| compound | symmetry | theory | remark | result |
|---|---|---|---|---|
| Mg₃Zn₄O₇ | R3m, #160 | r2SCAN meta-GGA | - | calculated minimum direct band gap 1.757 eV |
| Mg4LaCd | P4/mmm | r2SCAN+rVV10 | doubtful | N(E) within ~0.2 eV of E_F 0.414 states/eV per atom |